Computed values

Within PET-OMat-S (machine-learned potential), Ga2AlAs2Sb (P3m1, No. 156) is found to have an elastic constant C44 of 29.87 GPa, a Poisson's ratio (Hill average) of 0.246, a Vickers hardness (empirical estimate) of 4.913 GPa, a longitudinal speed of sound in a polycrystal of 4.547 km/s, a transverse speed of sound in a polycrystal of 2.640 km/s and an elastic Debye temperature of 294.5 K.

Within rVV10, SnVSSe3 (Cm, No. 8) (on the lattice of ZrSnSSe3) (remark: doubtful: the cells may differ in a second way, such as a distortion that only some of them made, so their differences needn't come from the stated change) is found to have a lowest optical phonon at the zone centre (negative if imaginary) of 17.09 cm⁻¹.